Simulation summary

compound & symmetry & system & functional & remark & result \\
\hline
Re & P63/mmc & La migration by the vacancy mechanism, on Re's site, paired with a vacancy of Re & r2SCAN & - & Bader charge on La in the most stable configuration 0.84 e; La magnetic moment in the lowest-energy configuration 0 Bohr magnetons; relaxation volume in the lowest-energy state 5.0 Å³; minimum La-Re distance in the ground state 2.62 Å \\
La_i in amorphous Al$_3$O$_3$N & - & charge +2, mean over cells' lowest sites & r2SCAN & a learned potential made the glass; charge or spin leaves the guest in some cells & La Bader charge 2.00 e; net spin moment 1 Bohr magnetons \\